GdSF (P4/nmm)
functional: PBE
ΔHf: -2.98 eV/atom